Computed values

Within rev-vdW-DF2, Si<sub>2</sub>(ads) on Ru(0001) (remark: an adsorbate's atoms are at most weakly bonded to each other) is found to have a shortest bond from adsorbate Si to surface Ru of 2.39 Å and a Si-Si bond length within the adsorbate of 2.67 Å.